missing oxygen atom in amorphous Ga-Zn oxide with an Ga-to-Zn atomic ratio of 1:5, EF at the CBM, referenced to ½O2 by HISS (remark: a learned potential made the glass; not checked against measurements) => sample-to-sample standard deviation of the sum of the lowest formation energy and the long-range migration barrier, charge state +2 0.38 eV
an O vacancy in amorphous In-Ga-Zn oxide (In:Ga:Zn = 4:2:3), Fermi level at the conduction band minimum, against ½O2 by DD-PBE0 (remark: a learned potential made the glass; not checked against measurements) => sample-to-sample standard deviation of the sum of the lowest formation energy and the long-range migration barrier, charge state +2 0.19 eV
an O vacancy in amorphous In-Ga-Zn oxide (In:Ga:Zn = 3:1:1), Fermi level at the conduction band minimum, against ½O2 by DD-PBE0 (remark: a learned potential made the glass; not checked against measurements) => sample-to-sample standard deviation of the sum of the lowest formation energy and the long-range migration barrier, charge state +2 0.27 eV
V_O in a-In-Ga-Zn-O (In:Ga:Zn = 1:3:6), EF at the CBM, referenced to ½O2 by HSE06 (relaxed in HSE06) (remark: a learned potential made the glass; not checked against measurements) => sample-to-sample standard deviation of the sum of the lowest formation energy and the long-range migration barrier, charge state +2 0.39 eV
O vacancy in a-In2O3, EF at the CBM, referenced to ½O2 by HSE (remark: a learned potential made the glass; not checked against measurements) => sample-to-sample standard deviation of the sum of the lowest formation energy and the long-range migration barrier, charge state +2 0.28 eV
interstitial H in amorphous In-Zn oxide (In:Zn = 5:1), Fermi level at the conduction band minimum, against ½H2 by HISS (remark: a learned potential made the glass; the activation energy is too high, to judge by measurements) => sample-to-sample standard deviation of the sum of the lowest formation energy and the long-range migration barrier, charge state +1 0.14 eV
H interstitial in an amorphous In-Ga mixed oxide (In:Ga = 3:1 by moles of metal), EF at the CBM, referenced to ½H2 by DD-PBE0 (remark: a learned potential made the glass; the activation energy is too high, to judge by measurements) => sample-to-sample standard deviation of the sum of the lowest formation energy and the long-range migration barrier, charge state +1 0.09 eV